Calculated properties

Sc$_{2}$PtGa$_{3}$ intermetallic (Fmmm) was studied in DFT-r2SCAN, where its volume-normalised absorption cross-section of a small spherical particle in water over 400–700 nm equals 14 μm²/μm³ and its volume-normalised absorption cross-section of a small spherical particle in water over 700–1350 nm equals 5.5 μm²/μm³.
Within DFT-r2SCAN, Ni4Rh3Zn (I4/mmm) is found to have a volume-normalised absorption cross-section of a small spherical particle in water over 400–700 nm of 12 μm²/μm³ and a volume-normalised absorption cross-section of a small spherical particle in water over 700–1350 nm of 2.5 μm²/μm³.